DFT results

formula & symmetry & system & theory & N(E) within ~0.2 eV of E$_F$ [states/eV per atom] \\
\hline
NiSi2P3 & Imm2 & - & DFT (LDA) & 0.236 \\
AgSnBi(11$\bar{2}$0) surface & #166 & 9.0 Å slab & N12 & 0.467 \\
Nb$_5$VW$_4$(101) surface & #123 & 9.4 Å slab & HISS & 0.680 \\
Sc$_2$ZrCoCu$_2$Al$_3$ & #38 & - & TM & 0.944 \\